Calculated properties

When LaScPd$_2$Bi$_2$ (space group R3m) is calculated with r2SCAN, the magnetic moment is 0.0 μ_B/atom.

When Be3GaAsTe3 (space group P3m1) is calculated with r2SCAN+rVV10, the magnetic moment is 0.0 μ_B/atom.

When LN-type zinc metatitanate is calculated with r2SCANh, the magnetic moment is 0.0 μ_B/atom.

We ran r2SCAN+rVV10 on Y$_4$N$_3$S (space group R$\bar{3}$m) and found that its magnetic moment is 0.0 μ_B/atom.

When ZnN$_2$O$_2$F$_4$ (space group C2/m) is calculated with HSE06+D3, the magnetic moment is 0.0 μ_B/atom.

We ran r2SCAN+D4 on LuTe$_2$ (space group P$\bar{3}$m1) and found that its magnetic moment is 0.0 μ_B/atom.

When CsAsO3 (space group Cmce) is calculated with r2SCAN, the magnetic moment is 0.0 μ_B/atom.

When LiSc$_5$Zr$_3$N$_9$ (space group Imm2) is calculated with r2SCAN, the magnetic moment is 0.0 μ_B/atom.

When Ba$_6$CoSc$_2$Ta$_3$O$_{18}$ (space group P$\bar{6}$m2) is calculated with r2SCAN+rVV10, the magnetic moment is 0.0 μ_B/atom.

When Y$_2$NH$_2$ (space group P$\bar{3}$m1) is calculated with r2SCAN+D4, the magnetic moment is 0.0 μ_B/atom.

We ran r2SCAN on monoclinic ZnRh8GeSi2 (space group Pm, no. 6) and found that its magnetic moment is 0.0 μ_B/atom.

We ran r2SCAN on Ca$_4$GaSn$_3$ (space group Pmm2) and found that its magnetic moment is 0.0 μ_B/atom.